{"formula": "ScBiSe3", "sg": "R3m", "xc": "vdW-DF-cx", "remark": "doubtful: it includes the strain energy of another functional's geometry", "heat of formation [eV atom⁻¹]": -1.03}
{"formula": "CdWSe4", "sg": "#30", "xc": "revTPSS", "remark": "doubtful: it includes the strain energy of another functional's geometry", "heat of formation [eV atom⁻¹]": -0.13}
{"formula": "Sc4SbTeSe2", "sg": "#10", "xc": "r²SCAN-L", "heat of formation [eV atom⁻¹]": -1.42}
{"formula": "Ba2LaRhO6", "sg": "#225", "xc": "DFT-PBEsol", "heat of formation [eV atom⁻¹]": -2.32}
{"formula": "CaZnIn2N2", "sg": "#74", "xc": "PET-OMAD-S (machine-learned potential)", "heat of formation [eV atom⁻¹]": -0.08}
{"formula": "ZrPtAl", "sg": "#189", "xc": "PET-OMAD-S (machine-learned potential)", "heat of formation [eV atom⁻¹]": -1.05}
{"formula": "Ta2Se", "sg": "P4/nmm", "case": "sheet, 1 layer", "xc": "HSE06+D3(BJ)", "remark": "doubtful: it includes the strain energy of another functional's geometry", "heat of formation [eV atom⁻¹]": -0.39}
{"formula": "TaW2Mo", "sg": "#216", "xc": "PET-OMat-S (machine-learned potential)", "heat of formation [eV atom⁻¹]": -0.11}